{"compound": "Sc5PdSi4", "space_group": "P4/mmm", "method": "r2SCAN meta-GGA", "remark": "doubtful: the cell's symmetry or starting geometry may have kept it from a lower structure", "density of states within about 0.2 eV of the Fermi energy [states/eV per atom]": 0.880}
{"compound": "FeMnSn2", "space_group": "P4/mmm, no. 123", "method": "DFT (PBEsol)", "remark": "not the ground state", "density of states within about 0.2 eV of the Fermi energy [states/eV per atom]": 1.087, "average Fermi velocity [10⁵ m/s]": 2.664, "near-EF spin polarization [%]": -45.93, "maximum atom-resolved spin moment [Bohr magnetons]": 2.538}
{"compound": "CHfNTa", "space_group": "P3m1, no. 156", "method": "vdW-DF-C09", "density of states within about 0.2 eV of the Fermi energy [states/eV per atom]": 0.467}
{"compound": "As2CrV", "space_group": "Pmc21, no. 26", "method": "HSE06 hybrid DFT", "density of states within about 0.2 eV of the Fermi energy [states/eV per atom]": 0.525}
{"compound": "ZrCoSi", "space_group": "P63mc", "method": "DFT (PBEsol)", "density of states within about 0.2 eV of the Fermi energy [states/eV per atom]": 0.870}
{"compound": "Co2MnSn", "space_group": "Fm-3m, no. 225", "system": "biaxially strained by +1.5% in the (111) plane, cell otherwise fixed", "method": "r2SCAN meta-GGA", "density of states within about 0.2 eV of the Fermi energy [states/eV per atom]": 0.521, "average Fermi velocity [10⁵ m/s]": 4.307, "near-EF spin polarization [%]": -1.79, "maximum atom-resolved spin moment [Bohr magnetons]": 3.522, "strain energy per atom [meV atom⁻¹]": 7.424, "mean in-plane stress (negative in compression) [GPa]": 5.761, "experiment": "unstrained Co2MnSn (L2_1, Fm-3m): ordered moment 3.6 μB (for Mn)"}
{"compound": "GeMn2V", "space_group": "P4/mmm, no. 123", "system": "biaxially strained by +1.2% in the (100) plane", "method": "AM05", "density of states within about 0.2 eV of the Fermi energy [states/eV per atom]": 0.793, "average Fermi velocity [10⁵ m/s]": 2.240, "near-EF spin polarization [%]": -68.74, "maximum atom-resolved spin moment [Bohr magnetons]": 0.627}
{"compound": "PdPtNi4B2", "space_group": "Amm2", "system": "+1.6% biaxial strain in the (001) plane, other dimensions held", "method": "r2SCAN meta-GGA", "density of states within about 0.2 eV of the Fermi energy [states/eV per atom]": 0.640, "strain energy per atom [meV atom⁻¹]": 8.215, "mean in-plane stress (negative in compression) [GPa]": 7.605}
{"compound": "Li7Rh", "space_group": "Fm-3m, no. 225", "method": "DFT-LDA", "density of states within about 0.2 eV of the Fermi energy [states/eV per atom]": 0.404}
{"compound": "ordered Ba0.5Sr0.5Co2C2", "space_group": "I422, no. 97", "system": "constrained to the SrCaCo4C4 lattice", "method": "DFT (PBEsol)", "density of states within about 0.2 eV of the Fermi energy [states/eV per atom]": 0.539}
{"compound": "Ag4Sc5Si", "space_group": "P4/mmm, no. 123", "method": "HSE06 hybrid DFT", "remark": "doubtful: the average over energy may be far from the value at the Fermi level itself, and can even change the other way", "density of states within about 0.2 eV of the Fermi energy [states/eV per atom]": 0.589}
{"compound": "AuNi4Sn5", "space_group": "P4/mmm, no. 123", "method": "BEEF-vdW", "remark": "doubtful", "density of states within about 0.2 eV of the Fermi energy [states/eV per atom]": 0.569}
{"compound": "Ta6GeSb", "space_group": "Pm-3", "method": "OFR2", "density of states within about 0.2 eV of the Fermi energy [states/eV per atom]": 0.890}
{"compound": "Co2Ga3Ni", "space_group": "P4/mmm, no. 123", "method": "DFT (PBEsol)", "density of states within about 0.2 eV of the Fermi energy [states/eV per atom]": 0.537}
{"compound": "GeRbTe2", "space_group": "I4/mcm, no. 140", "method": "DFT (PBEsol)", "density of states within about 0.2 eV of the Fermi energy [states/eV per atom]": 0.277}
{"compound": "AsSc2Te", "space_group": "R-3m, no. 166", "method": "BEEF-vdW", "density of states within about 0.2 eV of the Fermi energy [states/eV per atom]": 0.511, "average Fermi velocity [10⁵ m/s]": 4.226}